Computed values

HSE06-D3(BJ) on r2SCAN+rVV10 geometries gives an antiparallel bilayer of boron phosphide on WS2 in AbA Cb stacking (sites labeled bottom to top, uppercase for anions and lowercase for cations, strained to the same lattice parameter) (remark: not checked against measurements; sensitive to the layer spacing, which this method didn't relax) an energy relative to AbA Ba stacking of -36.03 meV per unit cell.